First-principles data

HSE06 ΔSCF on r2SCAN+rVV10 geometries predicts that a Sn atom (bonded to 4 N) of intact adsorbed Sn(NMe2)4 on α-cristobalite SiO2(101) surface with 4.9 F atoms per nm² (surface coverage 0.61 nm⁻²) (remark: not checked against measurements) has a Sn 3d5/2 BE shift referenced to Sn bonded to 4 N in the free tetrakis(dimethylamino)tin molecule of 1.24 eV.

r2SCAN ΔSCF on r2SCAN+rVV10 geometries predicts that a Sn atom (bonded to 4 N, and to 2 O of the surface) of intact adsorbed Sn(NMe2)4 on clean m-ZrO2(-111) (surface coverage 0.75 nm⁻²) (remark: not checked against measurements) has a Sn 3d5/2 BE shift referenced to Sn bonded to 4 N in the free tetrakis(dimethylamino)tin molecule of -0.56 eV, an initial-state part of the Sn 3d5/2 shift (relative to Sn bonded to 4 N in gaseous Sn(NMe2)4) of 0.50 eV and a final-state (screening) part of the Sn 3d5/2 shift (relative to Sn bonded to 4 N in gaseous Sn(NMe2)4) of -1.06 eV.

r2SCAN ΔSCF on r2SCAN+rVV10 geometries gives a Sn atom (in C6H18N3Sn; bonded to 3 N, and to Ge of the surface) of reacted Sn(NMe2)4 (split into C6H18N3Sn (on Ge and Si) and C2H6N (on Si)) on (100)-oriented Si0.5Ge0.5 with a bare surface (tilted dimers, p(2×2) superstructure) (surface coverage 0.82 nm⁻²) (remark: not checked against measurements; one random arrangement of the alloy; other products may be lower) a Sn 3d5/2 BE shift referenced to Sn bonded to 4 N in the free tetrakis(dimethylamino)tin molecule of -0.14 eV, an initial-state part of the Sn 3d5/2 shift (relative to Sn bonded to 4 N in gaseous Sn(NMe2)4) of 1.78 eV and a final-state (screening) part of the Sn 3d5/2 shift (relative to Sn bonded to 4 N in gaseous Sn(NMe2)4) of -1.92 eV.

PBEsol ΔSCF on r2SCAN+rVV10 geometries predicts that a Sn atom (bonded to 4 N) of intact adsorbed Sn(NMe2)4 on bare (100) face of TiN (surface coverage 0.86 nm⁻²) (remark: not checked against measurements; at best metastable, as a reacted form is lower) has a core-level Sn 3d5/2 binding-energy shift (relative to Sn bonded to 4 N in gaseous Sn(NMe2)4, after adding the adsorbate-free surface's work function) of -1.75 eV.